At the r2SCAN+rVV10 level, La4O4Se2S (Amm2) shows an elastic shear modulus of 37 GPa and an E-modulus of 97 GPa.